{"formula": "LaYSi2O7", "sg": "C2, No. 5", "xc": "DFT-PBEsol", "remark": "doubtful: the cell and its end members may not have kept one structure", "energy of mixing from Y2Si2O7 and La2Si2O7 in the C2/m structure [meV/atom]": -2.593}